Calculated properties

Calculations on a niobium dopant on a tungsten site (NbW) (next to 6 Te) in MoWSeTe₃ in P-6m2, No. 187 (1 out of 6) with PET-OMat-S (machine-learned potential) (remark: doubtful: it includes the strain energy of another functional's geometry) yield a substitution energy of -1.18 eV.